Crystal, Space group, Case, Functional, Remark, Ea for diffusion at constant cv [eV]
cubic nickel monoaluminide, Pm-3m, "vacancy-assisted zirconium migration, on Al's site, paired with a vacancy of Al", RPBE on r2SCAN geometries, the same calculation in r2SCAN missed its lab check; an upper bound, 1.43